Computed values

With r2SCAN on r2SCAN+rVV10 geometries, we obtain for a surface Cu atom (bonded to 9 Cu, and to N of the adsorbate; 0.2 Å above the adsorbate-free surface's top heavy atom) beside intact adsorbed Ge(NMe2)4 on clean Cu(111) (adsorbed at a surface density of 1.14 × 10¹⁴ per cm²) a ground-state Bader charge of Cu of 0.13 e and a Bader atomic charge q(Cu) in the core-hole final state, hole charge counted of 0.62 e.